Computed values

At the r2SCAN+rVV10 level, a Pt atom occupying a Zr lattice site in zirconium triselenide (ZrSe₃) (P2₁/m) (25% Pt substitution) shows a cell parameter a of 5.496 Å, a b-axis lattice constant of 3.752 Å, a length of lattice vector c of 9.569 Å, a mean dopant-site bond length (CN = 8) of 2.838 Å and a volume change per atom of 1.590 %.
At the PBEsol level, Zn substituting for Ga (5-fold site) in La2Cu4Ga3Sn (C222) (1 in 9) shows a cell parameter a of 6.036 Å, a b-axis lattice constant of 6.059 Å, a length of lattice vector c of 10.14 Å, a mean dopant-site bond length (CN = 5) of 2.488 Å and a volume change per atom of 0.034 %.
At the r2SCAN level, AuAg2In (I4/mmm) shows a cell parameter a of 4.110 Å and a length of lattice vector c of 8.683 Å.
At the r2SCAN level, Ge₄C (P1̄) shows a cell parameter a of 3.686 Å, a b-axis lattice constant of 5.278 Å and a length of lattice vector c of 9.781 Å.
According to r2SCAN, SrLa₃Ti₄O₁₂ (Pmm2) has a cell parameter a of 5.553 Å, a b-axis lattice constant of 7.822 Å and a length of lattice vector c of 5.593 Å.
According to PBEsol, an As atom occupying a Ga lattice site in MnGaGe (P4/nmm) (site fraction 1/8) has a cell parameter a of 3.929 Å, a length of lattice vector c of 5.619 Å, a mean dopant-site bond length (CN = 9) of 2.625 Å and a volume change per atom of 0.215 %.
According to r2SCAN, TiNbWN3 (P-6) has a cell parameter a of 5.000 Å and a length of lattice vector c of 2.815 Å.
According to r2SCAN+rVV10, ZrTaMo₂S₈ (P6̄m2) has a cell parameter a of 3.307 Å and a length of lattice vector c of 24.71 Å.
According to r2SCAN, Pb substituting for Mn in MnCo2Al (Fm-3m) (12.5% Pb) has a cell parameter a of 5.737 Å, a mean dopant-site bond length (CN = 8) of 2.541 Å and a volume change per atom of 4.054 %.
According to r2SCAN, an O atom occupying a N lattice site (site 3 of 4) in CaMg₂Al₂N₄ (Cm) (8.33% O substitution) has a cell parameter a of 11.36 Å, a b-axis lattice constant of 3.261 Å, a length of lattice vector c of 8.023 Å, a mean dopant-site bond length (CN = 4) of 2.034 Å and a volume change per atom of 0.916 %.
At the r2SCAN level, As substituting for Bi in Bi2Ti4O11 (C2/m) (1 in 6) shows a cell parameter a of 14.74 Å, a b-axis lattice constant of 3.757 Å, a length of lattice vector c of 10.21 Å, a mean dopant-site bond length (CN = 5) of 2.256 Å and a volume change per atom of 0.241 %.
At the r2SCAN level, copper thiogallate (CuGaS₂) (Fdd2) (remark: doubtful: the differences between the cells may be largely numerical noise or rounding) shows a cell parameter a of 7.519 Å and a b-axis lattice constant of 7.526 Å.